{"compound": "orthorhombic KAg2Cd2F7", "space_group": "Imm2", "method": "r2SCAN+SOC", "valence-band spin splitting [meV]": 0.00, "energy separation of the spin-split conduction bands [meV]": 0.00}
{"compound": "monoclinic CsAlCr2O8", "space_group": "C2/m", "method": "r2SCAN+SOC", "valence-band spin splitting [meV]": 0.00, "spin-splitting coefficient αVB [eV Å]": 0.00, "energy separation of the spin-split conduction bands [meV]": 0.00, "spin-splitting coefficient α for conduction electrons [eV Å]": 0.00}
{"compound": "rhombohedral CuPO3", "space_group": "R-3", "method": "r2SCAN+SOC", "valence-band spin splitting [meV]": 0.00, "spin-splitting coefficient αVB [eV Å]": 0.00, "energy separation of the spin-split conduction bands [meV]": 0.00, "spin-splitting coefficient α for conduction electrons [eV Å]": 0.00}
{"compound": "monoclinic Cs3RbV2O7", "space_group": "C2/m", "method": "r2SCAN+SOC", "valence-band spin splitting [meV]": 0.00, "spin-splitting coefficient αVB [eV Å]": 0.00, "energy separation of the spin-split conduction bands [meV]": 0.00, "spin-splitting coefficient α for conduction electrons [eV Å]": 0.00}
{"compound": "monoclinic LiLa(CO3)2", "space_group": "C2/c", "method": "r2SCAN+SOC", "valence-band spin splitting [meV]": 0.00, "spin-splitting coefficient αVB [eV Å]": 0.00, "energy separation of the spin-split conduction bands [meV]": 0.00, "spin-splitting coefficient α for conduction electrons [eV Å]": 0.00}
{"compound": "trigonal Tl3NbBr2F6", "space_group": "P-3m1", "method": "r2SCAN+SOC", "valence-band spin splitting [meV]": 0.00, "spin-splitting coefficient αVB [eV Å]": 0.00, "energy separation of the spin-split conduction bands [meV]": 0.00, "spin-splitting coefficient α for conduction electrons [eV Å]": 0.00}
{"compound": "orthorhombic Sc(SeO3)Br", "space_group": "Pnma", "method": "r2SCAN+SOC", "valence-band spin splitting [meV]": 0.00, "spin-splitting coefficient αVB [eV Å]": 0.00, "energy separation of the spin-split conduction bands [meV]": 0.00, "spin-splitting coefficient α for conduction electrons [eV Å]": 0.00}
{"compound": "tetradymite (Bi2Te2S)", "method": "r2SCAN+SOC", "valence-band spin splitting [meV]": 0.00, "spin-splitting coefficient αVB [eV Å]": 0.00, "energy separation of the spin-split conduction bands [meV]": 0.00, "spin-splitting coefficient α for conduction electrons [eV Å]": 0.00}
{"compound": "C34H22F4", "space_group": "P-1", "method": "r2SCAN+SOC", "valence-band spin splitting [meV]": 0.00, "spin-splitting coefficient αVB [eV Å]": 0.00, "energy separation of the spin-split conduction bands [meV]": 0.00, "spin-splitting coefficient α for conduction electrons [eV Å]": 0.00}
{"compound": "triclinic Cd2CP2O6Cl2·5H2O", "space_group": "P-1", "method": "r2SCAN+SOC", "valence-band spin splitting [meV]": 0.00, "spin-splitting coefficient αVB [eV Å]": 0.00, "energy separation of the spin-split conduction bands [meV]": 0.00, "spin-splitting coefficient α for conduction electrons [eV Å]": 0.00}
{"compound": "monoclinic C12H8FeN4S2", "space_group": "C2/c", "method": "r2SCAN+SOC", "valence-band spin splitting [meV]": 0.00, "spin-splitting coefficient αVB [eV Å]": 0.00, "energy separation of the spin-split conduction bands [meV]": 0.00, "spin-splitting coefficient α for conduction electrons [eV Å]": 0.00}
{"compound": "monoclinic Sr4Ga2O7", "space_group": "P21/c", "method": "r2SCAN+SOC", "valence-band spin splitting [meV]": 0.00, "spin-splitting coefficient αVB [eV Å]": 0.00, "energy separation of the spin-split conduction bands [meV]": 0.00, "spin-splitting coefficient α for conduction electrons [eV Å]": 0.00}
{"compound": "Cs3AsCl6", "space_group": "P21/c", "method": "r2SCAN+SOC", "valence-band spin splitting [meV]": 0.00, "spin-splitting coefficient αVB [eV Å]": 0.00, "energy separation of the spin-split conduction bands [meV]": 0.00, "spin-splitting coefficient α for conduction electrons [eV Å]": 0.00}
{"compound": "triclinic AuGaI2Br2", "space_group": "P1", "method": "r2SCAN+SOC", "valence-band spin splitting [meV]": 19, "spin-splitting coefficient αVB [eV Å]": 0.22, "energy separation of the spin-split conduction bands [meV]": 21, "spin-splitting coefficient α for conduction electrons [eV Å]": 0.27}
{"compound": "orthorhombic potassium orthonitrate", "space_group": "Pnma", "method": "r2SCAN+SOC", "valence-band spin splitting [meV]": 0.00, "spin-splitting coefficient αVB [eV Å]": 0.00, "energy separation of the spin-split conduction bands [meV]": 0.00, "spin-splitting coefficient α for conduction electrons [eV Å]": 0.00}
{"compound": "orthorhombic Ag3B5O9", "space_group": "P212121", "method": "r2SCAN+SOC", "valence-band spin splitting [meV]": 24, "energy separation of the spin-split conduction bands [meV]": 0.00}
{"compound": "triclinic C9H18CoN3OS2", "space_group": "P-1", "method": "r2SCAN+SOC", "valence-band spin splitting [meV]": 0.00, "spin-splitting coefficient αVB [eV Å]": 0.00, "energy separation of the spin-split conduction bands [meV]": 0.00, "spin-splitting coefficient α for conduction electrons [eV Å]": 0.00}
{"compound": "orthorhombic K2Ag2ZrSe4", "space_group": "C222", "method": "r2SCAN+SOC", "valence-band spin splitting [meV]": 0.00, "spin-splitting coefficient αVB [eV Å]": 0.06, "energy separation of the spin-split conduction bands [meV]": 0.00}
{"compound": "Na3PbIn3O8", "space_group": "R-3m", "method": "r2SCAN+SOC", "valence-band spin splitting [meV]": 0.00, "spin-splitting coefficient αVB [eV Å]": 0.00, "energy separation of the spin-split conduction bands [meV]": 0.00, "spin-splitting coefficient α for conduction electrons [eV Å]": 0.00}
{"compound": "cubic Cs4BaCa3F12", "space_group": "Im-3m", "method": "r2SCAN+SOC", "valence-band spin splitting [meV]": 0.00, "spin-splitting coefficient αVB [eV Å]": 0.00, "energy separation of the spin-split conduction bands [meV]": 0.00, "spin-splitting coefficient α for conduction electrons [eV Å]": 0.00}
{"compound": "ferruccite (sodium borofluoride)", "space_group": "Cmcm", "method": "r2SCAN+SOC", "valence-band spin splitting [meV]": 0.00, "spin-splitting coefficient αVB [eV Å]": 0.00, "energy separation of the spin-split conduction bands [meV]": 0.00, "spin-splitting coefficient α for conduction electrons [eV Å]": 0.00}
{"compound": "tetragonal GaRhMoO6", "space_group": "P42nm", "method": "r2SCAN+SOC", "valence-band spin splitting [meV]": 67, "energy separation of the spin-split conduction bands [meV]": 5, "spin-splitting coefficient α for conduction electrons [eV Å]": 0.11}
{"compound": "Ba5Mo2N7", "space_group": "P-1", "method": "r2SCAN+SOC", "valence-band spin splitting [meV]": 0.00, "spin-splitting coefficient αVB [eV Å]": 0.00, "energy separation of the spin-split conduction bands [meV]": 0.00, "spin-splitting coefficient α for conduction electrons [eV Å]": 0.00}
{"compound": "rhombohedral Rb3K2AuSb2", "space_group": "R-3m", "method": "r2SCAN+SOC", "valence-band spin splitting [meV]": 0.00, "spin-splitting coefficient αVB [eV Å]": 0.00, "energy separation of the spin-split conduction bands [meV]": 0.00, "spin-splitting coefficient α for conduction electrons [eV Å]": 0.00}
{"compound": "monoclinic AcScGeO5", "space_group": "C2/c", "method": "r2SCAN+SOC", "valence-band spin splitting [meV]": 0.00, "spin-splitting coefficient αVB [eV Å]": 0.00, "energy separation of the spin-split conduction bands [meV]": 0.00, "spin-splitting coefficient α for conduction electrons [eV Å]": 0.00}
{"compound": "monoclinic RbK3Cu2As2", "space_group": "Pm", "method": "r2SCAN+SOC", "valence-band spin splitting [meV]": 0.00, "energy separation of the spin-split conduction bands [meV]": 0.00, "spin-splitting coefficient α for conduction electrons [eV Å]": 0.07}
{"compound": "trigonal Ta3TeBr4Cl3", "space_group": "P3m1", "method": "r2SCAN+SOC", "valence-band spin splitting [meV]": 21, "spin-splitting coefficient αVB [eV Å]": 0.12, "energy separation of the spin-split conduction bands [meV]": 9, "spin-splitting coefficient α for conduction electrons [eV Å]": 0.11}
{"compound": "triclinic C26H26Br2N4O2", "space_group": "P-1", "method": "r2SCAN+SOC", "valence-band spin splitting [meV]": 0.00, "spin-splitting coefficient αVB [eV Å]": 0.00, "energy separation of the spin-split conduction bands [meV]": 0.00, "spin-splitting coefficient α for conduction electrons [eV Å]": 0.00}
{"compound": "hexagonal potassium lutetium sulfide", "space_group": "P63/mmc", "method": "r2SCAN+SOC", "valence-band spin splitting [meV]": 0.00, "spin-splitting coefficient αVB [eV Å]": 0.00, "energy separation of the spin-split conduction bands [meV]": 0.00, "spin-splitting coefficient α for conduction electrons [eV Å]": 0.00}
{"compound": "triclinic C28H36N2", "space_group": "P-1", "method": "r2SCAN+SOC", "valence-band spin splitting [meV]": 0.00, "spin-splitting coefficient αVB [eV Å]": 0.00, "energy separation of the spin-split conduction bands [meV]": 0.00, "spin-splitting coefficient α for conduction electrons [eV Å]": 0.00}
{"compound": "monoclinic Ca2YNbO6", "space_group": "P21/c", "method": "r2SCAN+SOC", "valence-band spin splitting [meV]": 0.00, "spin-splitting coefficient αVB [eV Å]": 0.00, "energy separation of the spin-split conduction bands [meV]": 0.00, "spin-splitting coefficient α for conduction electrons [eV Å]": 0.00}
{"compound": "monoclinic C12H7FeNO3S3", "space_group": "P21", "method": "r2SCAN+SOC", "valence-band spin splitting [meV]": 0.00, "energy separation of the spin-split conduction bands [meV]": 0.00}